Calculated properties

| Compound | Space group | System | Theory | Remark | Result | experimental value |
|---|---|---|---|---|---|---|
| epsilon-FeSi | P213, no. 198 | - | DFT-PBEsol | doubtful: the gap is so narrow that the bands may be crossed or inverted | calculated bandgap 0.14 eV | band gap = 0.06 eV (cubic, approximate, below 100 K; gap closes at higher temperature) |
| rhombohedral Ag2TaNbO6 | R3, no. 146 | - | DFT-PBEsol | - | electron effective mass m* 0.60 m₀ | - |
| Na5InSe2S2 | P21 | +1% uniaxial strain along [001], other dimensions held | PBE0@PBE | - | calculated Eg^dir 3.340 eV | - |
| cubic Na6CdI8 | Fm-3m, no. 225 | - | DFT (LDA) | doubtful | direction-averaged hole mass mh (harmonic mean) 1.307 m₀ | - |
| trigonal ordered Ge1.5Si1.5N4 | P31c, no. 159 | +2% (0001) biaxial strain | DFT-PBEsol | - | direction-averaged hole mass mh (harmonic mean) 1.301 m₀; total energy per atom referenced to zero strain 11.28 meV atom⁻¹; direction-averaged in-plane stress σip (positive for tension) 7.974 GPa | - |
| chalcopyrite BeSiN2 | I-42d | +1.6% uniaxial strain along [001] | DFT (LDA) | - | electron effective mass m* 0.38 m₀ | - |
| hcp Ni | P63/mmc | at 4.5 GPa | WC | - | magnetic moment 0.64 Bohr magnetons per atom | Ni (Fm-3m) at ambient pressure: saturation moment per atom = 0.6 μB (bulk value) |
| tetragonal PbHfO2S | P4/mmm, no. 123 | - | DFT-PBE | - | cell volume per atom 17.7 Å³ per atom | - |